Relaxed structures from a DFT study of Ga on Si's site next to Sc on Si's site in SiC (P63mc)

They can include metastable forms and reference structures, such as a clean host or a free molecule. Learned potentials proposed many of the starting structures, and made any amorphous part.

A periodic cell (C200GaScSi198, charge -2), relaxed in HSE06:
400
Lattice="15.3638 0 0 -7.6819 13.3055 0 0 0 20.1123" pbc="T T T"
Si 3.072 0.001 0
Si 6.145 0.001 0.001
Si 9.218 0.001 0
Si 4.61 2.662 -0.001
Si 7.681 2.662 -0.001
Si 13.827 2.659 0.031
Si 3.074 5.322 -0.001
Si 6.145 5.322 0
Si 9.217 5.322 -0.001
Si -1.537 7.98 0.003
Si 1.538 7.981 -0.001
Si 4.609 7.982 0
Si 7.681 7.982 0
Si 10.753 7.981 -0.001
Si -3.074 10.643 0.001
Si 0 10.643 0.001
Si 6.145 10.642 -0.002
C 3.076 0 1.881
C 6.145 0 1.883
C 9.215 0 1.881
C 1.552 2.666 1.863
C 4.613 2.662 1.881
C 7.678 2.662 1.881
C 10.739 2.666 1.863
C 13.827 2.657 1.93
C 0.012 5.329 1.865
C 3.075 5.322 1.883
C 6.145 5.322 1.884
C 9.216 5.322 1.883
C 12.278 5.329 1.865
C -1.537 7.981 1.886
C 1.539 7.983 1.88
C 4.61 7.981 1.883
C 7.681 7.981 1.883
C 10.752 7.983 1.88
C -3.073 10.642 1.883
C 0 10.642 1.883
C 3.071 10.635 1.875
C 6.145 10.639 1.88
C 9.22 10.635 1.875
C 4.605 13.285 1.861
C 7.686 13.285 1.862
Si 0.044 1.745 2.512
Si 12.247 1.745 2.512
Si 3.077 1.775 2.519
Si 6.145 1.775 2.516
Si 9.214 1.775 2.519
Si 1.535 4.432 2.513
Si 4.609 4.434 2.516
Si 7.682 4.434 2.516
Si 10.756 4.432 2.513
Si -1.537 4.478 2.514
Si -3.077 7.096 2.519
Si 0.004 7.096 2.519
Si 3.073 7.095 2.515
Si 6.145 7.095 2.515
Si 9.218 7.095 2.516
Si -4.61 9.754 2.514
Si -1.537 9.755 2.516
Si 1.537 9.754 2.514
Si 4.609 9.756 2.515
Si 7.682 9.756 2.515
Si -6.141 12.408 2.512
Si -3.073 12.417 2.515
Si 0 12.417 2.515
Si 3.068 12.408 2.512
Si 6.145 12.418 2.513
C 0.214 1.646 4.323
C 12.076 1.646 4.323
C -1.536 4.665 4.329
C 3.12 1.774 4.407
C 6.145 1.773 4.405
C 9.171 1.774 4.407
C 1.536 4.433 4.403
C 4.612 4.437 4.407
C 7.679 4.437 4.407
C 10.755 4.433 4.403
C -3.096 7.132 4.407
C 0.023 7.131 4.407
C 3.076 7.096 4.406
C 6.145 7.096 4.406
C 9.215 7.096 4.406
C -4.606 9.752 4.402
C -1.537 9.759 4.404
C 1.533 9.752 4.402
C 4.608 9.753 4.405
C 7.682 9.752 4.405
C -6.109 12.367 4.388
C -3.066 12.414 4.403
C -0.007 12.414 4.403
C 3.036 12.367 4.387
C 6.145 12.418 4.399
Si 6.145 -0.001 5.026
Si 1.568 2.639 5.022
Si 10.723 2.64 5.022
Sc 13.827 2.643 4.956
Si 4.624 2.661 5.031
Si 7.667 2.661 5.031
Si 3.069 5.319 5.027
Si 6.145 5.324 5.028
Si 9.222 5.319 5.027
Si -3.073 5.356 5.023
Si 0 5.356 5.023
Si -4.616 7.994 5.03
Si -1.537 7.985 5.024
Si 1.543 7.993 5.03
Si 4.61 7.983 5.028
Si 7.681 7.983 5.028
Si -6.134 10.628 5.028
Si -3.073 10.643 5.025
Si -0.001 10.642 5.025
Si 3.061 10.628 5.028
Si 6.145 10.651 5.028
Si -7.631 13.271 5.018
Si -4.603 13.3 5.023
Si 1.53 13.3 5.023
Si 4.558 13.271 5.018
C 3.093 0 6.912
C 6.145 0.001 6.913
C 9.198 0 6.912
C 1.539 2.663 6.916
C 4.614 2.665 6.918
C 7.677 2.665 6.918
C 10.752 2.664 6.916
C -3.088 5.35 6.917
C 0.015 5.35 6.917
C 3.075 5.324 6.916
C 6.145 5.324 6.916
C 9.216 5.324 6.916
C -1.537 7.988 6.914
C 1.541 7.988 6.918
C 4.61 7.983 6.916
C 7.681 7.983 6.916
C 10.75 7.988 6.918
C -3.071 10.644 6.912
C -0.002 10.644 6.912
C 3.063 10.624 6.915
C 6.145 10.646 6.914
C 9.228 10.624 6.915
C -7.587 13.249 6.87
C 4.514 13.25 6.87
C -1.536 2.788 7.045
Si 1.538 0.878 7.529
Si 4.612 0.887 7.539
Si 7.678 0.887 7.539
Si 10.753 0.878 7.529
Ga 13.827 0.889 7.547
Si 3.067 3.545 7.541
Si 9.224 3.545 7.541
Si 6.145 3.55 7.545
Si -1.536 6.208 7.539
Si 1.537 6.217 7.542
Si 4.609 6.21 7.541
Si 7.682 6.21 7.541
Si 10.754 6.217 7.542
Si -3.074 8.87 7.539
Si 0.001 8.87 7.539
Si 3.071 8.869 7.544
Si 6.145 8.878 7.54
Si 9.22 8.869 7.544
Si -4.61 11.532 7.536
Si -1.537 11.532 7.538
Si 1.537 11.532 7.536
Si 4.594 11.538 7.53
Si 7.697 11.538 7.53
Si -0.01 3.569 7.558
Si 12.301 3.569 7.558
C 1.535 0.889 9.436
C 4.61 0.888 9.435
C 7.681 0.888 9.435
C 10.756 0.889 9.435
C 3.077 3.551 9.438
C 6.145 3.551 9.439
C 9.214 3.551 9.438
C -1.536 6.21 9.44
C 1.54 6.216 9.439
C 4.61 6.212 9.436
C 7.681 6.212 9.436
C 10.75 6.216 9.439
C -3.073 8.872 9.435
C 0 8.872 9.435
C 3.074 8.873 9.439
C 6.145 8.873 9.435
C 9.217 8.873 9.439
C -4.609 11.533 9.434
C -1.536 11.533 9.433
C 1.536 11.533 9.434
C 4.607 11.535 9.434
C 7.684 11.535 9.434
C 0.021 3.564 9.464
C 12.27 3.564 9.464
C 13.827 0.882 9.559
Si 6.145 10.654 10.046
Si 3.066 0.004 10.051
Si 6.145 0.002 10.052
Si 9.225 0.004 10.051
Si 12.3 0.007 10.069
Si 15.355 0.007 10.069
Si -1.536 2.661 10.051
Si 1.537 2.663 10.057
Si 4.608 2.663 10.053
Si 7.683 2.663 10.053
Si 10.754 2.663 10.057
Si 0.004 5.324 10.062
Si 3.073 5.323 10.053
Si 6.145 5.324 10.054
Si 9.218 5.323 10.053
Si 12.287 5.324 10.062
Si -4.611 7.986 10.055
Si -1.536 7.982 10.053
Si 1.538 7.986 10.055
Si 4.61 7.987 10.053
Si 7.681 7.987 10.053
Si -3.074 10.647 10.051
Si 0.001 10.647 10.051
Si -6.15 10.651 10.051
Si 3.077 10.651 10.051
C 3.075 0 11.944
C 6.145 0.001 11.942
C 9.216 0 11.944
C 4.609 2.661 11.944
C 7.681 2.661 11.944
C 3.073 5.324 11.944
C 6.145 5.324 11.943
C 9.218 5.324 11.944
C -4.609 7.986 11.944
C -1.536 7.987 11.944
C 1.536 7.986 11.944
C 4.609 7.985 11.942
C 7.682 7.985 11.942
C -6.144 10.646 11.944
C -3.072 10.646 11.942
C -0.001 10.646 11.942
C 3.071 10.646 11.943
C 6.145 10.647 11.941
C -1.537 2.675 11.958
C 1.54 2.66 11.95
C 10.751 2.66 11.95
C -3.073 5.33 11.953
C 0 5.33 11.953
C -7.67 13.301 11.964
C 4.597 13.301 11.964
Si -0.003 1.776 12.571
Si 3.072 1.774 12.572
Si 6.145 1.775 12.568
Si 9.219 1.774 12.572
Si 12.294 1.776 12.571
Si -1.537 4.439 12.577
Si 1.535 4.435 12.57
Si 4.609 4.436 12.568
Si 7.682 4.436 12.568
Si 10.756 4.435 12.57
Si -3.073 7.099 12.573
Si 0 7.099 12.573
Si 3.072 7.098 12.568
Si 6.145 7.098 12.568
Si 9.219 7.098 12.568
Si -4.61 9.76 12.568
Si -1.536 9.759 12.568
Si 1.537 9.76 12.568
Si 4.609 9.761 12.566
Si 7.681 9.761 12.566
Si -6.143 12.419 12.577
Si -3.073 12.42 12.568
Si 0 12.42 12.568
Si 3.07 12.419 12.577
Si 6.145 12.423 12.572
C 0 1.776 14.468
C 3.074 1.774 14.466
C 6.145 1.774 14.462
C 9.217 1.774 14.465
C 12.291 1.776 14.468
C -1.537 4.44 14.471
C 1.537 4.436 14.465
C 4.609 4.435 14.461
C 7.681 4.435 14.461
C 10.754 4.436 14.465
C -3.073 7.099 14.466
C 0 7.099 14.466
C 3.073 7.098 14.461
C 6.145 7.097 14.461
C 9.218 7.098 14.461
C -4.608 9.758 14.462
C -1.536 9.759 14.462
C 1.535 9.758 14.462
C 4.608 9.758 14.461
C 7.683 9.758 14.461
C -6.141 12.417 14.47
C -3.072 12.419 14.462
C -0.001 12.419 14.462
C 3.068 12.417 14.47
C 6.145 12.418 14.467
Si 0 0.001 15.084
Si 3.074 0 15.085
Si 6.145 0 15.082
Si 9.217 0 15.085
Si 12.291 0.001 15.084
Si -1.537 2.663 15.085
Si 1.536 2.661 15.084
Si 4.609 2.661 15.082
Si 7.682 2.661 15.082
Si 10.755 2.661 15.084
Si -3.073 5.324 15.086
Si 0 5.324 15.086
Si 3.073 5.323 15.081
Si 6.145 5.323 15.081
Si 9.218 5.323 15.081
Si -4.609 7.985 15.082
Si -1.536 7.985 15.084
Si 1.536 7.985 15.082
Si 4.609 7.985 15.081
Si 7.682 7.985 15.081
Si -6.144 10.644 15.083
Si -3.073 10.645 15.083
Si 0 10.645 15.083
Si 3.071 10.645 15.083
Si 6.145 10.645 15.081
C 0 0 16.97
C 3.074 0 16.97
C 6.145 0 16.969
C 9.216 0 16.97
C 12.291 0 16.97
C -1.537 2.661 16.971
C 1.537 2.662 16.97
C 4.61 2.661 16.967
C 7.681 2.661 16.967
C 10.754 2.662 16.97
C -3.074 5.322 16.972
C 0.001 5.322 16.972
C 3.074 5.323 16.965
C 6.145 5.322 16.967
C 9.217 5.323 16.965
C -4.609 7.984 16.967
C -1.536 7.984 16.969
C 1.536 7.984 16.967
C 4.609 7.983 16.966
C 7.682 7.983 16.966
C -6.145 10.642 16.968
C -3.073 10.644 16.969
C 0 10.644 16.969
C 3.072 10.643 16.968
C 6.145 10.642 16.965
Si 1.537 0.886 17.599
Si 4.61 0.887 17.599
Si 7.681 0.887 17.599
Si 10.754 0.887 17.598
Si 13.827 0.889 17.603
Si -0.002 3.546 17.604
Si 3.074 3.549 17.596
Si 6.145 3.549 17.597
Si 9.217 3.549 17.596
Si 12.293 3.546 17.604
Si -1.537 6.209 17.599
Si 1.538 6.209 17.596
Si 4.609 6.209 17.597
Si 7.681 6.209 17.597
Si 10.753 6.209 17.596
Si -3.073 8.87 17.599
Si 0 8.87 17.599
Si 3.073 8.869 17.597
Si 6.145 8.87 17.597
Si 9.218 8.869 17.597
Si -4.609 11.531 17.599
Si -1.537 11.531 17.599
Si 1.536 11.531 17.599
Si 4.61 11.529 17.595
Si 7.681 11.529 17.595
C 1.538 0.886 19.485
C 4.61 0.887 19.488
C 7.681 0.887 19.488
C 10.753 0.886 19.485
C 13.827 0.888 19.492
C -0.002 3.546 19.494
C 6.145 3.549 19.486
C 12.293 3.546 19.494
C 3.077 3.55 19.481
C 9.214 3.55 19.481
C -1.537 6.209 19.487
C 1.541 6.21 19.482
C 4.61 6.209 19.487
C 7.681 6.209 19.487
C 10.75 6.21 19.482
C -3.073 8.869 19.489
C 0 8.869 19.489
C 3.073 8.867 19.485
C 6.145 8.867 19.487
C 9.217 8.867 19.485
C -4.609 11.53 19.488
C -1.537 11.531 19.489
C 1.536 11.53 19.488
C 4.609 11.524 19.48
C 7.682 11.525 19.48
Si 1.542 2.663 20.107
Si 10.749 2.663 20.107
Si 0.005 5.323 20.108
Si 12.286 5.323 20.108
Si 3.074 10.64 20.109
Si 9.217 10.64 20.109
Si 4.609 13.298 20.106
Si 7.682 13.298 20.106

A periodic cell (C200GaScSi198), relaxed in DD-r2SCAN (15.1% exact exchange):
400
Lattice="15.3472 0 0 -7.6736 13.291 0 0 0 20.0951" pbc="T T T"
Si 0 0 0.001
Si 3.07 -0.001 0.002
Si 6.138 0 0
Si 9.209 0.001 -0.002
Si 12.278 0.001 -0.001
Si -1.535 2.658 -0.001
Si 7.675 2.659 -0.002
Si 10.744 2.659 -0.001
Si -3.069 5.316 -0.001
Si 9.209 5.316 -0.001
Si -4.604 7.976 0.001
Si -6.138 10.633 0.003
Si -3.07 10.633 0.001
C 0.001 0 1.884
C 3.071 0 1.886
C 6.138 0 1.885
C 9.21 0.001 1.881
C 12.279 0 1.883
C -1.534 2.658 1.883
C 1.533 2.66 1.878
C 4.606 2.661 1.876
C 7.675 2.659 1.881
C 10.744 2.658 1.883
C -3.069 5.316 1.882
C 0 5.315 1.879
C 3.07 5.316 1.879
C 6.14 5.316 1.88
C 9.209 5.316 1.882
C -4.603 7.976 1.886
C -1.533 7.973 1.881
C 1.537 7.973 1.877
C 4.605 7.974 1.879
C 7.673 7.972 1.877
C -6.137 10.632 1.887
C -3.068 10.632 1.885
C 0.002 10.632 1.88
C 3.071 10.633 1.879
C 6.138 10.634 1.878
Si 0.001 1.772 2.511
Si 3.07 1.778 2.503
Si 6.139 1.775 2.505
Si 9.209 1.773 2.509
Si 12.279 1.772 2.511
Si -1.534 4.43 2.511
Si 1.535 4.431 2.507
Si 4.605 4.432 2.507
Si 7.674 4.431 2.509
Si 10.744 4.431 2.511
Si -3.069 7.088 2.511
Si 0.003 7.087 2.505
Si 3.071 7.088 2.507
Si 6.139 7.088 2.508
Si 9.207 7.089 2.509
Si -4.6 9.749 2.521
Si -1.533 9.745 2.508
Si 1.539 9.744 2.502
Si 4.605 9.746 2.506
Si 7.67 9.743 2.504
Si -6.138 12.405 2.516
Si -3.07 12.402 2.518
Si 0.002 12.405 2.506
Si 3.071 12.405 2.509
Si 6.14 12.404 2.511
C 0.002 1.772 4.402
C 3.071 1.788 4.383
C 6.14 1.779 4.393
C 9.209 1.773 4.4
C 12.279 1.772 4.402
C -1.533 4.43 4.401
C 1.536 4.433 4.396
C 4.606 4.434 4.397
C 7.674 4.432 4.398
C 10.744 4.43 4.401
C -3.068 7.087 4.399
C 0.007 7.084 4.392
C 3.072 7.087 4.397
C 6.137 7.086 4.397
C 9.206 7.087 4.396
C -4.598 9.75 4.417
C -1.525 9.742 4.396
C 1.545 9.741 4.389
C 4.604 9.744 4.395
C 7.662 9.738 4.383
C -6.137 12.404 4.404
C -3.068 12.402 4.413
C 0.003 12.405 4.396
C 3.072 12.404 4.4
C 6.14 12.403 4.401
Si 3.069 0.022 5.018
Si 6.14 0.009 5.004
Si 9.212 0 5.017
Si 12.281 -0.001 5.021
Si -1.533 2.658 5.022
Si 1.536 2.663 5.018
Si 4.604 2.665 5.017
Si 7.675 2.662 5.017
Si 10.745 2.659 5.021
Si -3.068 5.316 5.023
Si 0.003 5.315 5.018
Si 3.071 5.317 5.018
Si 6.139 5.317 5.02
Si 9.208 5.317 5.02
Si -1.525 7.966 5.012
Si 1.54 7.97 5.015
Si 4.605 7.973 5.018
Si 7.67 7.971 5.019
Si 10.74 7.972 5.019
Si -3.052 10.625 5.046
Si 0.015 10.626 4.998
Si 3.075 10.63 5.015
Si 6.137 10.628 5.018
Si 9.19 10.622 5.019
Si -7.67 13.289 5.025
C 6.146 0.023 6.886
C 9.213 0.001 6.905
C 12.279 -0.001 6.907
C 3.07 0.119 6.867
C -1.535 2.658 6.907
C 1.527 2.678 6.902
C 4.615 2.678 6.905
C 7.677 2.665 6.902
C 10.744 2.658 6.906
C -3.069 5.314 6.908
C 0.005 5.313 6.902
C 3.071 5.318 6.903
C 6.139 5.316 6.905
C 9.206 5.313 6.904
C -1.509 7.947 6.888
C 1.542 7.97 6.902
C 4.603 7.971 6.903
C 7.662 7.955 6.905
C 10.733 7.966 6.894
C -2.969 10.579 6.95
C 0.047 10.622 6.88
C 3.077 10.629 6.9
C 6.118 10.628 6.902
C 9.106 10.571 6.867
C -7.672 13.289 6.91
Si 1.536 0.908 7.522
Si 4.598 0.907 7.518
Si 7.682 0.897 7.523
Si 10.748 0.888 7.533
Si 13.815 0.885 7.534
Si -0.001 3.549 7.532
Si 3.069 3.549 7.53
Si 9.211 3.546 7.532
Si 12.279 3.543 7.535
Si 6.142 3.552 7.532
Si -1.525 6.188 7.534
Si 1.537 6.199 7.531
Si 4.605 6.201 7.532
Si 7.669 6.196 7.533
Si 10.739 6.198 7.536
Si -3.05 8.792 7.52
Si 0.008 8.851 7.522
Si 3.073 8.857 7.531
Si 6.136 8.856 7.531
Si 9.191 8.853 7.524
Ga -4.638 11.537 7.467
Si -1.46 11.539 7.454
Si 1.559 11.518 7.523
Si 4.602 11.516 7.53
Si 7.656 11.505 7.523
C -1.225 11.688 9.318
C 1.508 0.92 9.422
C 4.601 0.885 9.426
C 7.697 0.912 9.418
C 10.747 0.888 9.424
C 13.807 0.888 9.425
C -0.003 3.543 9.425
C 3.069 3.547 9.425
C 6.138 3.546 9.426
C 9.208 3.539 9.424
C 12.277 3.54 9.425
C -1.517 6.171 9.425
C 1.537 6.198 9.424
C 4.603 6.2 9.425
C 7.669 6.196 9.426
C 10.724 6.171 9.426
C -3.071 8.666 9.362
C 0 8.854 9.42
C 3.07 8.856 9.424
C 6.134 8.855 9.426
C 9.203 8.854 9.427
C 1.574 11.524 9.418
C 4.6 11.52 9.423
C 7.627 11.521 9.422
C -4.906 11.682 9.446
Sc -3.073 10.701 9.82
Si 9.221 0.005 10.049
Si 12.278 0 10.047
Si 15.335 0.003 10.046
Si 10.744 2.659 10.047
Si 13.81 2.658 10.047
Si 3.071 5.317 10.048
Si 6.136 5.318 10.049
Si 9.2 5.306 10.05
Si 12.276 5.311 10.045
Si -1.535 7.939 10.045
Si 10.736 7.942 10.044
Si 1.539 7.965 10.047
Si 4.604 7.969 10.048
Si 7.667 7.966 10.049
Si 3.035 0.08 10.097
Si 6.158 0.076 10.074
Si 1.527 2.679 10.053
Si 4.602 2.67 10.051
Si 7.676 2.679 10.053
Si 0.005 5.306 10.05
Si 0.078 10.604 10.07
Si 3.088 10.622 10.053
Si 6.117 10.623 10.053
Si 9.118 10.605 10.092
C 6.139 0.008 11.94
C 9.208 0.001 11.93
C 12.276 -0.001 11.931
C 15.344 0.001 11.931
C -1.536 2.659 11.931
C 1.533 2.665 11.937
C 4.602 2.662 11.936
C 7.672 2.661 11.935
C 10.742 2.658 11.931
C 0 5.317 11.934
C 3.068 5.317 11.933
C 6.136 5.316 11.934
C 9.204 5.315 11.934
C 12.276 5.316 11.93
C -1.536 7.973 11.93
C 1.533 7.973 11.931
C 4.602 7.973 11.933
C 7.669 7.972 11.935
C 10.739 7.972 11.931
C 0.003 10.631 11.937
C 3.069 10.63 11.935
C 6.132 10.629 11.937
C 3.064 0.022 11.962
C -3.075 10.646 11.999
C 9.188 10.625 11.96
Si -0.002 1.774 12.562
Si 3.066 1.787 12.581
Si 6.137 1.781 12.572
Si 9.208 1.774 12.561
Si 12.277 1.773 12.56
Si -1.537 4.431 12.56
Si 1.532 4.435 12.566
Si 4.603 4.435 12.564
Si 7.672 4.434 12.565
Si 10.742 4.432 12.56
Si -3.072 7.09 12.559
Si -0.005 7.089 12.562
Si 3.068 7.088 12.562
Si 6.136 7.087 12.563
Si 9.208 7.089 12.563
Si 1.536 9.742 12.569
Si 4.601 9.743 12.567
Si 7.662 9.739 12.579
Si -4.596 9.751 12.562
Si -1.555 9.752 12.558
Si -6.146 12.406 12.57
Si -3.075 12.399 12.575
Si 0.002 12.406 12.563
Si 3.07 12.404 12.561
Si 6.136 12.403 12.562
C 12.276 1.772 14.449
C 10.742 4.431 14.45
C -0.001 1.773 14.452
C 3.067 1.781 14.463
C 6.138 1.776 14.456
C 9.207 1.772 14.45
C -1.536 4.431 14.45
C 1.533 4.433 14.454
C 4.603 4.432 14.453
C 7.672 4.431 14.453
C -3.071 7.09 14.45
C -0.001 7.089 14.451
C 3.068 7.089 14.451
C 6.136 7.088 14.453
C 9.205 7.088 14.453
C -4.614 9.743 14.459
C -1.529 9.744 14.456
C 1.535 9.746 14.454
C 4.601 9.746 14.454
C 7.666 9.744 14.462
C -6.141 12.406 14.457
C -3.071 12.418 14.465
C -0.002 12.405 14.451
C 3.068 12.405 14.45
C 6.137 12.405 14.452
Si -0.002 0 15.075
Si 3.068 0.004 15.08
Si 6.137 0.003 15.078
Si 9.207 0 15.072
Si 12.277 0.001 15.072
Si -1.536 2.659 15.071
Si 1.531 2.662 15.077
Si 4.603 2.662 15.079
Si 7.674 2.66 15.075
Si 10.742 2.659 15.071
Si -3.071 5.318 15.071
Si -0.002 5.318 15.072
Si 3.068 5.318 15.074
Si 6.138 5.317 15.074
Si 9.208 5.317 15.073
Si -1.536 7.976 15.073
Si 1.533 7.974 15.073
Si 4.602 7.974 15.074
Si 7.671 7.972 15.077
Si 10.74 7.975 15.074
Si -3.072 10.633 15.066
Si -0.003 10.631 15.074
Si 3.068 10.633 15.074
Si 6.135 10.633 15.077
Si 9.206 10.63 15.077
C -0.002 0.001 16.958
C 3.067 0.002 16.961
C 6.14 0.002 16.96
C 9.208 0.001 16.955
C 12.277 0.001 16.955
C -1.536 2.658 16.955
C 1.532 2.659 16.959
C 4.604 2.659 16.96
C 7.674 2.659 16.957
C 10.743 2.658 16.955
C -3.071 5.317 16.955
C -0.002 5.317 16.955
C 3.069 5.317 16.956
C 6.138 5.317 16.956
C 9.208 5.316 16.956
C -4.605 7.974 16.958
C -1.536 7.974 16.957
C 1.534 7.975 16.955
C 4.603 7.975 16.956
C 7.673 7.974 16.958
C -3.071 10.634 16.955
C 0 10.634 16.957
C 3.068 10.634 16.956
C 6.137 10.634 16.959
C 9.206 10.634 16.96
Si 1.533 0.887 17.588
Si 4.603 0.886 17.587
Si 7.674 0.887 17.586
Si 10.743 0.887 17.583
Si 13.811 0.887 17.585
Si -0.002 3.545 17.584
Si 3.068 3.545 17.585
Si 6.14 3.545 17.585
Si 9.209 3.545 17.584
Si 12.277 3.545 17.583
Si -1.536 6.203 17.584
Si 1.533 6.203 17.583
Si 4.604 6.203 17.584
Si 7.674 6.202 17.584
Si 10.743 6.203 17.585
Si -3.071 8.862 17.584
Si -0.002 8.861 17.583
Si 3.069 8.861 17.583
Si 6.138 8.861 17.584
Si 9.208 8.861 17.586
Si -4.604 11.519 17.586
Si -1.537 11.519 17.584
Si 1.534 11.52 17.584
Si 4.603 11.52 17.584
Si 7.673 11.52 17.587
C 1.534 0.886 19.476
C 4.604 0.886 19.475
C 7.674 0.886 19.475
C 10.743 0.887 19.473
C 13.812 0.886 19.474
C -0.002 3.545 19.472
C 3.069 3.545 19.473
C 6.14 3.545 19.472
C 9.209 3.544 19.473
C 12.278 3.544 19.473
C -1.535 6.202 19.473
C 1.534 6.202 19.471
C 4.604 6.202 19.472
C 7.674 6.201 19.472
C 10.743 6.203 19.475
C -3.07 8.861 19.474
C 0 8.861 19.472
C 3.07 8.861 19.471
C 6.139 8.861 19.472
C 9.208 8.861 19.475
C -4.604 11.519 19.476
C -1.535 11.519 19.474
C 1.535 11.52 19.473
C 4.604 11.52 19.472
C 7.674 11.519 19.476
Si 1.533 2.659 20.092
Si 4.605 2.659 20.091
Si -0.001 5.316 20.092
Si 3.069 5.317 20.092
Si 6.139 5.317 20.093
Si -1.535 7.974 20.093
Si 1.535 7.974 20.09
Si 4.604 7.975 20.092
Si 7.674 7.974 20.092
Si 0 10.633 20.092
Si 3.07 10.634 20.091
Si 6.138 10.634 20.092
